Calculated properties

| formula | symmetry | functional | orbital moment of Co for c-axis magnetisation [μ_B] | orbital magnetic moment of cobalt with spins along the a axis [μ_B] |
|---|---|---|---|---|
| ScCo2B2C | I4/mmm | r²SCAN + SOC | 0.034 | 0.047 |